Simulation summary

CH3N(CH3)CH2C(CH3)O adsorbed on Ni/Si-terminated NiSi(111) / rev-vdW-DF2 / shortest bond from adsorbate C to surface Si: 1.99 Å / shortest bond from adsorbate O to surface Si: 1.70 Å / shortest bond from adsorbate N to surface Si: 2.02 Å / longest C-C bond length within the adsorbate: 1.54 Å / C-O bond length within the adsorbate: 1.44 Å / longest C-N bond length within the adsorbate: 1.51 Å